Simulation summary

| Formula | Symmetry | System | Method | Remark | Result |
|---|---|---|---|---|---|
| Ta4MoSi3 | I4/mcm | - | SevenNet-l3i5 (machine-learned potential) | - | lowest optical phonon frequency at Γ (imaginary shown as negative) 71.68 1/cm |
| tetragonal Ta₄Ni | I4/m, tetragonal | - | SevenNet-0 (machine-learned potential) | doubtful: it relaxed to a cell whose proportions differ from the given one's by over 8% | lowest optical phonon frequency at Γ (imaginary shown as negative) 65.19 1/cm |
| YAuZn2Ge | I4mm | - | DFT (PBEsol) | - | lowest optical phonon frequency at Γ (imaginary shown as negative) 68.94 1/cm |
| trigonal WZrSTe₃ | P3m1, trigonal | - | rVV10 | - | lowest optical phonon frequency at Γ (imaginary shown as negative) 23.88 1/cm |
| Ge2SiN4 | Fd-3m | -2.25% biaxial strain in the (001) plane | DFT (PBEsol) | - | lowest optical phonon frequency at Γ (imaginary shown as negative) 136.5 1/cm; direction-averaged optical dielectric constant 6.178; zero-frequency electronic refractive index (directional average) 2.486 |
| monoclinic BaCaY₂O₈ | Cm, monoclinic | - | MACE-MPA-0 (machine-learned potential) | - | lowest optical phonon frequency at Γ (imaginary shown as negative) 76.67 1/cm |
| rhombohedral Pt₃CuAl₃ | R3m, rhombohedral | - | SevenNet-0 (machine-learned potential) | - | lowest optical phonon frequency at Γ (imaginary shown as negative) 30.85 1/cm |
| monoclinic K₃AlP₂ | C2/c, monoclinic | - | DFT (PBEsol) | - | lowest optical phonon frequency at Γ (imaginary shown as negative) 25.63 1/cm |
| monoclinic C₄F₁₂O₅Sb₂ | C2/c, monoclinic | under 2 GPa | r²SCAN+D3(BJ) | - | lowest optical phonon frequency at Γ (imaginary shown as negative) 37.29 1/cm |
| orthorhombic Cu₂ZnPbS₄ | Ama2, orthorhombic | - | MACE-MPA-0 (machine-learned potential) | - | lowest optical phonon frequency at Γ (imaginary shown as negative) 41.17 1/cm |
| Ga7AlAs2Sb6 | R3m | - | PET-MAD-S 1.6 (machine-learned potential) | - | lowest optical phonon frequency at Γ (imaginary shown as negative) 25.47 1/cm |
| monoclinic silicon | C2/m, monoclinic | (010) in-plane biaxial strain of +3.6%, no out-of-plane cell relaxation | hybrid DFT (HSE06) | - | lowest optical phonon frequency at Γ (imaginary shown as negative) 118.5 1/cm |
| As₅P | - | isolated sheet, +1.5% in-plane biaxial strain | DFT (PBEsol) | - | lowest optical phonon frequency at Γ (imaginary shown as negative) 12.47 1/cm |
| Y4Ni2ZnGa | R-3m | - | DFT (PBEsol) | - | lowest optical phonon frequency at Γ (imaginary shown as negative) 54.28 1/cm |
| hexagonal TiWMo₂Co₁₂ | P-6m2, hexagonal | - | PET-OMat-S (machine-learned potential) | - | lowest optical phonon frequency at Γ (imaginary shown as negative) 108.3 1/cm |
| tetragonal ZrHf₂N | P4/nmm, tetragonal | - | hybrid DFT (HSE06) | - | lowest optical phonon frequency at Γ (imaginary shown as negative) 68.15 1/cm |
| tetragonal Nb₈Al | I4/mmm, tetragonal | - | DFT (PBEsol) | - | lowest optical phonon frequency at Γ (imaginary shown as negative) 93.20 1/cm |
| tetragonal Ta₅Cr₄Ni | P4/mmm, tetragonal | - | DFT (PBEsol) | - | lowest optical phonon frequency at Γ (imaginary shown as negative) 35.25 1/cm |
| cubic Ca₃ZnO | Pm-3m, cubic | - | MACE-MPA-0 (machine-learned potential) | - | lowest optical phonon frequency at Γ (imaginary shown as negative) 70.73 1/cm |
| monoclinic Nb₄Co₃Ni₃Ti₂ | Pm, monoclinic | - | PET-OMat-S (machine-learned potential) | - | lowest optical phonon frequency at Γ (imaginary shown as negative) 28.19 1/cm |
| tetragonal Ti₂CrIr₂NiIn₂ | P-4m2, tetragonal | - | PET-OMat-S (machine-learned potential) | - | lowest optical phonon frequency at Γ (imaginary shown as negative) 43.91 1/cm |
| tetragonal CsNa₂AsSe₄ | I-42m, tetragonal | - | DFT (r2SCAN) | - | lowest optical phonon frequency at Γ (imaginary shown as negative) 31.96 1/cm |
| tetragonal Ca₂ZnWO₆ | I4/m, tetragonal | - | MACE-MPA-0 (machine-learned potential) | - | lowest optical phonon frequency at Γ (imaginary shown as negative) -148.4 1/cm |
| TiNb6Pb | Amm2 | - | MACE-MPA-0 (machine-learned potential) | - | lowest optical phonon frequency at Γ (imaginary shown as negative) 83.99 1/cm |